crystal  space group  system  functional  remark  result
Ti  P63/mmc, No. 194  freestanding 2.32 nm (0001) film, 10 atomic layers  RPBE on rescaled r²SCAN geometries  functionals differ widely on its moments  max. site magnetic moment 0.71 Bohr magnetons; algebraically smallest magnetic moment on any atom (largest moment defined as positive) -0.14 Bohr magnetons; sum of local magnetic moments per 10-atom cell 1.20 Bohr magnetons
TiSi2  Cmcm, No. 63  suspended 0.78 nm diameter [100]-oriented nanowire, 12 atoms per repeat, as Ti4Si8  PBEsol on rescaled r²SCAN geometries  -  max. site magnetic moment 0.47 Bohr magnetons; algebraically smallest magnetic moment on any atom (largest moment defined as positive) -0.08 Bohr magnetons; sum of local magnetic moments per 12-atom cell 0.27 Bohr magnetons
AlNb3  Pm-3n, No. 223  freestanding 1.24 nm (100) film, 9 atomic layers, both faces Al/Nb-terminated  RPBE on rescaled r²SCAN geometries  functionals differ widely on its moments  max. site magnetic moment 0.00 Bohr magnetons